## monoclinic K₄Ge₂O[B₄O₈(OH)]₂ [C2/c, No. 15]
r2SCAN shifted to the HSE06 gap results
refractive index at long wavelengths: 1.57
electronic permittivity: 2.45
refractive index at 589 nm: 1.58
birefringence at long wavelengths: 0.038
birefringence at 589 nm: 0.039
Abbe number: 77

## tetragonal Zr₆MnCu [I4/mmm, No. 139]
DFT-r2SCAN results
reflectance (450 nm): 55 %
reflectance (550 nm): 57 %
reflectance (633 nm): 63 %
reflectance (650 nm): 64 %